Crystal  Space group  Theory  Result  measured
NbCo2  C2/m  r²SCAN+rVV10  formation energy -0.02 eV/atom  NbCo2 (Fd-3m): formation enthalpy = -13.7 kcal/mol, or -0.198 eV/atom (298 K)
FeSeF7  R3c  r²SCAN+U+rVV10  density 2.87 g/cm³; energy above competing phases 46 meV/atom  -
MoSi3  Fddd  DFT-r2SCAN  formation energy -0.26 eV/atom  -
BVO (BiVO4)  Cmc21  DFT-r2SCAN  net magnetic moment 0.00 μB/atom  -